Crystal; Space group; System; Theory; Remark; Result
spinel CoFe2S4; -; -; DFT (r2SCAN); -; E_form -0.48 eV per atom
AgMgBeAlTe4; Pc, no. 7; -; hybrid DFT (HSE06); -; computed band gap 2.88 eV
InTe; P63/mmc; (10-12) surface; r2SCAN+rVV10; -; electron work function 4.41 eV
CoSbSe; Pbca; -; DFT (r2SCAN); -; E_form -0.29 eV per atom
TlBa2NbO6; R-3, no. 148; (20-25) slab; DFT (r2SCAN); may be polar; specific surface energy 1.06 J/m2
Re3ON; P-3m1, no. 164; -; Meep, on r2SCAN; -; "wire grid polarizer contrast ratio at 365 nm 48.8 dB; wire-grid polarizer transmittance at 365 nm 59 %"
AlSbO4; I41md; temperature: 300; hybrid DFT (HSE06); -; "maximum directional lattice thermal conductivity κ_lat at T = 300 K (BTE with HSE06 force constants) 31.00 W/m·K; direction-averaged LTC in the isotopically pure limit at 300 K (phonon BTE at the HSE06 level) 28.44 W/m·K; relative contribution of four-phonon processes to the scattering of heat-carrying modes at 300 K, from the Boltzmann transport equation with HSE06 1.9 %; κ-weighted median phonon MFP (HSE06, BTE, 300 K) 80.6 nm; aa component of the lattice thermal conductivity tensor at 300 K (phonon Boltzmann equation, DFT-HSE06) 26.86 W/m·K; HSE06 phonon thermal conductivity in the b direction at 300 K from Boltzmann transport theory 26.86 W/m·K"
KAcS2; P4/mmm; -; hybrid DFT (HSE06); -; "computed Eg^dir 1.65 eV; computed fundamental gap including spin–orbit effects 1.35 eV"
Be5Te3Se2; I-4m2, no. 119; -; DFT (r2SCAN); -; incompressibility 66 GPa
scheelite-type LuVO4; I41/a; -; perturbation theory (r2SCAN); -; high-frequency dielectric constant used as input to AMSET 4.8
SrAlGeO3(BO3); R-3, no. 148; -; hybrid DFT (HSE06); -; "aa component of the lattice thermal conductivity tensor at 300 K (phonon Boltzmann equation, DFT-HSE06) 11.47 W/m·K; HSE06 phonon thermal conductivity in the b direction at 300 K from Boltzmann transport theory 11.47 W/m·K; lattice thermal cond. κ_latt ∥ c (T = 300 K, HSE06, Boltzmann eq.) 3.60 W/m·K; κ-weighted median phonon MFP (HSE06, BTE, 300 K) 30.5 nm; direction-averaged LTC in the isotopically pure limit at 300 K (phonon BTE at the HSE06 level) 8.96 W/m·K; relative contribution of four-phonon processes to the scattering of heat-carrying modes at 300 K, from the Boltzmann transport equation with HSE06 5.4 %"
Rb2GaAlSn4; Cc, no. 9; -; DFT (r2SCAN); -; magnetic moment 0.00 μB per atom